Crystal & Case & Method & Result \\
\hline
pair of neutral Na and Te atoms in vacuum & lowest electronic state found, positive when Te carries the partial positive charge & scalar-relativistic r2SCAN & electric dipole moment at an internuclear distance of 2.2 Å -6.61 D; electric dipole moment at an internuclear distance of 2.4 Å -7.21 D \\
gaseous V(NH2)2 & name: diamidovanadium & ωB97M-V without VV10//ωB97X-D3(BJ) & molecular dipole moment 0.69 D \\
gaseous Rh(CH2CHCH2)2Cl & - & ωB97X-D3(BJ) & molecular dipole moment 5.58 D \\
gaseous Si(NMe2)3(dmae) & dmae: 2-dimethylaminoethoxo & PBE0-D3(BJ) & dipole moment μ 1.12 D; HOMO eigenvalue -5.89 eV; theoretical HOMO-LUMO energy gap 5.63 eV; ZPE 1036.1 kJ/mol; S°_298 637 J/(mol K); harmonic wavenumber of the strongest infrared band 3012 cm-1 \\
gaseous ZnMe2(NHMe2) & - & PBE0-D3(BJ) & dipole moment μ 3.54 D; HOMO eigenvalue -6.48 eV; theoretical HOMO-LUMO energy gap 6.06 eV; ZPE 432.8 kJ/mol; S°_298 441 J/(mol K); harmonic wavenumber of the strongest infrared band 3006 cm-1 \\
an isolated pair of neutral Na and Bi atoms & lowest electronic state found, positive if the Bi end is positive & scalar-relativistic r2SCAN & electric dipole moment at an internuclear distance of 2 Å -5.15 D; electric dipole moment at an internuclear distance of 2.2 Å -4.67 D; electric dipole moment at an internuclear distance of 2.4 Å -5.29 D; electric dipole moment at an internuclear distance of 2.6 Å -5.76 D \\
pair of neutral H and Cr atoms in vacuum & lowest electronic state found, positive when Cr carries the partial positive charge & scalar-relativistic r2SCAN & electric dipole moment at an internuclear distance of 0.6 Å 0.93 D; electric dipole moment at an internuclear distance of 0.7 Å 1.08 D; electric dipole moment at an internuclear distance of 0.8 Å 1.21 D; electric dipole moment at an internuclear distance of 0.9 Å 1.34 D; electric dipole moment at an internuclear distance of 1 Å 1.46 D; electric dipole moment at an internuclear distance of 1.1 Å 1.62 D \\
gaseous Co(C8H5F3NO)3 (C8H5F3NO has SMILES [O-]C(=Cc1ccccn1)C(F)(F)F) & from the crystal with space group P21/c, 4 formula units per primitive cell & rev-vdW-DF2 & molecular dipole moment 8.26 D; Co-O bond length (avg.) 1.891 Å; Co-N bond length (avg.) 1.949 Å \\
pair of neutral Ti and Br atoms in vacuum & lowest electronic state found, positive when Br carries the partial positive charge & scalar-relativistic r2SCAN & electric dipole moment at an internuclear distance of 1.2 Å 0.32 D; electric dipole moment at an internuclear distance of 1.3 Å -0.54 D; electric dipole moment at an internuclear distance of 1.4 Å -0.99 D; electric dipole moment at an internuclear distance of 1.5 Å -1.12 D; electric dipole moment at an internuclear distance of 1.6 Å -1.16 D; electric dipole moment at an internuclear distance of 1.8 Å -1.36 D \\
gaseous SiCl2(OMe) & name: dichloro(methoxo)silicon & ωB97M-V without VV10//ωB97X-D3(BJ) & molecular dipole moment 2.22 D \\
gaseous NHCl & name: chlorohydridonitrogen & ωB97M-V without VV10//ωB97X-D3(BJ) & molecular dipole moment 1.43 D \\
gaseous TaCl4(hmds) & hmds: bis(trimethylsilyl)amido & PBE0-D3(BJ) & dipole moment μ 4.93 D; HOMO eigenvalue -8.00 eV; theoretical HOMO-LUMO energy gap 5.04 eV; ZPE 619.3 kJ/mol; S°_298 667 J/(mol K); harmonic wavenumber of the strongest infrared band 916 cm-1 \\
gaseous CoCp(CO)2 & - & PBE0-D3(BJ) & dipole moment μ 2.56 D; HOMO eigenvalue -6.10 eV; theoretical HOMO-LUMO energy gap 5.17 eV; ZPE 269.0 kJ/mol; S°_298 398 J/(mol K); harmonic wavenumber of the strongest infrared band 2087 cm-1 \\
gaseous Ru(allyl)Br(CO) & name: (allyl)bromo(carbonyl)ruthenium & ωB97M-V without VV10//ωB97X-D3(BJ) & molecular dipole moment 4.56 D \\
pair of neutral As and Hg atoms in vacuum & lowest electronic state found, positive when Hg carries the partial positive charge & scalar-relativistic r2SCAN & electric dipole moment at an internuclear distance of 0.8 Å -1.90 D; electric dipole moment at an internuclear distance of 0.9 Å -1.26 D; electric dipole moment at an internuclear distance of 1 Å -0.35 D; electric dipole moment at an internuclear distance of 1.1 Å -0.46 D; electric dipole moment at an internuclear distance of 1.2 Å 0.15 D; electric dipole moment at an internuclear distance of 1.3 Å 0.62 D \\
pair of neutral Rh and Te atoms in vacuum & lowest electronic state found, positive when Te carries the partial positive charge & scalar-relativistic r2SCAN & electric dipole moment at an internuclear distance of 0.35 Å -2.90 D; electric dipole moment at an internuclear distance of 0.4 Å -2.99 D; electric dipole moment at an internuclear distance of 0.45 Å -3.01 D; electric dipole moment at an internuclear distance of 0.5 Å -3.86 D; electric dipole moment at an internuclear distance of 0.6 Å 2.62 D; electric dipole moment at an internuclear distance of 0.7 Å 1.50 D \\